First-principles data

r2SCAN ΔSCF on r2SCAN+rVV10 geometries run on pristine Ta(110), C atom (in C6H14NSi; bonded to 3 H and C; one of 4 alike) of reacted SiH3(NiPr2) (split into C6H14NSi (on Ta) and 3 × H (on Ta)), coverage 0.81 per nm² (remark: not checked against measurements; other products may be lower) finished: initial-state contribution to the C 1s core-level shift relative to C bonded to 3 H and C in gas-phase SiH3(NiPr2) (work function of the adsorbate-free surface added) = 0.66 eV
r²SCAN run on an O vacancy with added F near the interface of amorphous ZrO2 on amorphous Al2O3, 0.1 Å into the amorphous Al2O3 from interface 1 (remark: one site in one model; the defect moves or rebonds away from this site; not checked against measurements) finished: energy gain on capture of a free F atom (positive if bound), Fermi level at the a-ZrO2 conduction band minimum = 6.32 eV